With r2SCAN, we obtain for a Ga atom (bonded to 5 O; 3.66 Å from the defect) at an O vacancy holding two H (charge 0; as two H on metals; the missing O was bonded to 3 Ga; nearest metals Ga at 1.9 Å, Ga at 2.2 Å, Ga at 2.6 Å, Ga at 2.7 Å and Ga at 2.9 Å) in glassy Ga₂O₃ (remark: such values missed their lab check; a learned potential made the glass) a ⁷¹Ga quadrupole coupling constant (C_Q) of 23.1 MHz and an EFG asymmetry parameter η of 0.70. With HSE06 on r²SCAN geometries, we obtain for a Ga atom (bonded to 4 O at 1.83 to 1.90 Å) in non-crystalline Ga-Zn oxide of metal composition Ga:Zn = 5:1 (defect-free, quenched sample 5) (remark: such values missed their lab check; a learned potential made the glass; the sign means little, as η is near 1) a ⁷¹Ga quadrupole coupling constant (C_Q) of -18.9 MHz. Calculations on a Ga atom (bonded to 4 O; 2.99 Å from the defect) at an O vacancy (charge +2; the missing O was bonded to 3 Ga; nearest metals Ga at 2.1 Å, Ga at 2.4 Å, Ga at 3.0 Å, Ga at 3.1 Å and Ga at 3.6 Å) in non-crystalline In-Ga oxide of metal composition In:Ga = 1:5 with r2SCAN (remark: such values missed their lab check; a learned potential made the glass; includes a lasting rearrangement of the glass) yield a ⁷¹Ga quadrupole coupling constant (C_Q) of -34.0 MHz and an EFG asymmetry parameter η of 0.76. With r2SCAN, we obtain for a Ga atom (bonded to 5 O; to 4 O without the defect; 3.86 Å from the defect) at interstitial H (charge -1; as a hydroxyl; nearest metals Ga at 2.5 Å, Zn at 2.6 Å, Zn at 2.7 Å, Ga at 2.7 Å and Ga at 3.6 Å) in non-crystalline Ga-Zn oxide of metal composition Ga:Zn = 1:1 (remark: such values missed their lab check; a learned potential made the glass; metals trap two of the electrons; includes a lasting rearrangement of the glass) a ⁷¹Ga quadrupole coupling constant (C_Q) of 18.4 MHz and an EFG asymmetry parameter η of 0.54. Calculations on a Ga atom (bonded to 6 O; 3.89 Å from the defect) at interstitial H (charge -1; as H on metal; nearest metals In at 1.9 Å, In at 2.0 Å, In at 2.3 Å, Ga at 3.2 Å and In at 3.3 Å) in non-crystalline In-Ga oxide of metal composition In:Ga = 2:1 with LAK on r²SCAN geometries (remark: such values missed their lab check; a learned potential made the glass; usually not the lowest form at this charge) yield a ⁷¹Ga quadrupole coupling constant (C_Q) of -22.2 MHz. Calculations on a Ga atom (bonded to 5 O; 2.77 Å from the defect) at interstitial H (charge -1; as a hydroxyl; nearest metals Ga at 2.5 Å, Zn at 2.5 Å, Zn at 2.5 Å, Zn at 2.6 Å and Ga at 2.7 Å) in non-crystalline Ga-Zn oxide of metal composition Ga:Zn = 2:1 with HSE06 on r²SCAN geometries (remark: such values missed their lab check; a learned potential made the glass; metals trap two of the electrons; includes a lasting rearrangement of the glass) yield a ⁷¹Ga quadrupole coupling constant (C_Q) of -8.8 MHz. With r2SCAN, we obtain for a Ga atom (bonded to 4 O at 1.80 to 1.91 Å) in non-crystalline In–Ga–Zn oxide with [In]:[Ga]:[Zn] = 1:4:1 (defect-free, quenched sample 6) (remark: such values missed their lab check; a learned potential made the glass; the sign means little, as η is near 1) a ⁷¹Ga quadrupole coupling constant (C_Q) of 21.5 MHz and an EFG asymmetry parameter η of 0.98.